Computed values

Hf3GeN2 (P63/mmc), (10-10) surface by r2SCAN meta-GGA -> work function 2.96 eV
Au2O8Sr5(101) slab (I4/mmm) by r2SCAN+rVV10 -> IP 4.78 eV
Ge3Mg2O8 (P63mc) by HSE06 hybrid DFT -> minimum vertical separation between the two lowest conduction bands near the CBM (HSE06, up to 5 eV) 1.47 eV
CaAs2O6 (P-31m) by optB86b-vdW -> calculated E_g 3.57 eV
Cd6Cu (Cmcm) by r2SCAN meta-GGA -> shear modulus G 19 GPa, tensile modulus 52 GPa
ordered Hg0.75Cd0.25S(102) slab (I-42m) by r2SCAN meta-GGA (remark: on (102), next to Cd and S) -> energy barrier for dissociating gaseous H2 on the surface (r²SCAN) 0.947 eV, kinetic barrier to dissociation of surface-bound H2 with the r2SCAN meta-GGA 1.01 eV, H2 dissociation TS energy (r2SCAN) 0.95 eV, H2 dissociated-state energy with the fragments next to each other (r2SCAN meta-GGA) 0.61 eV
ordered Ta0.5Nb0.5Te2 (P1) by r2SCAN+D4 -> calculated E_g 0.00 eV
BiLa31 (Pm-3m), compare: elements by RPBE -> V_RPBE 38.22 Å^3/atom, RPBE formation energy -0.041 eV per atom